[r2SCAN+rVV10] HfO2:Ce (Pca2₁, Ce on 6.25% of cation sites), (111) film, -1% biaxial strain, one Hf30Ce2O64 SQS: effective CN of Ce = 6.7, mean Ce bond length = 2.255 Å, effective CN of Hf = 6.8, mean Hf bond length = 2.128 Å, effective CN of O = 3.4, mean O bond length = 2.132 Å